Formula & Symmetry & Method & Heat of formation [eV atom⁻¹] \\
\hline
BaPdO₂ & Cmcm & r²SCAN & -1.79 \\